DFT results

r²SCAN predicts that NaSiBO4 (No. 82) has a voltage for the loosest Na atom of 5.40 V, a volume that the loosest Na atom takes up of -0.9 Å³, a binding energy of the loosest Na atom of 5.40 eV, a change of the cell's net moment with one Na atom removed of 1 μB and a voltage at which the first Na leaves of 5.40 V.